Calculated properties

I adatom on free-standing monolayer 2H-MoSe2 by DFT-HSE06 (remark: a charge is only barely stable) => equilibrium charge state at midgap 0.00 e, most positive stable charge state 1 e, lowest thermodynamically stable charge state -1 e